| Formula | Symmetry | Case | Theory | Remark | M_tot per cell [Bohr magnetons] | Maximum atom-resolved spin moment [Bohr magnetons] |
|---|---|---|---|---|---|---|
| Zr3TiS8 | - | neutral S vacancy (next to 3 Zr) in a sheet, 36-atom cell | r²SCAN | doubtful: the moment doesn't fit the electron count, so bands are partly filled on this k-mesh | 1.5 | 0.279 |
| MgHgZn4Te6 | P3m1 | Au substituting for Mg, 1 in 4 | r²SCAN | doubtful: the moment doesn't fit the electron count, so bands are partly filled on this k-mesh | 0.556 | 0.091 |